Computed values

compound; symmetry; system; functional; result
ordered Hf0.5Zr0.5S1.5Se0.5; P3m1; -; PBE; electron band mass 0.50 m_0
MoReTe4; -; two-dimensional structure, +1.6% uniaxial strain along a shortest lattice vector; PBEsol; calculated band gap 0.00 eV
ordered Sn0.5Ge0.5S; Pm; -; PBEsol; bulk modulus 45 GPa
ScIn2GaO6; P-6m2; at 2 GPa; PBE; mean atomic volume 12.5 Å³/atom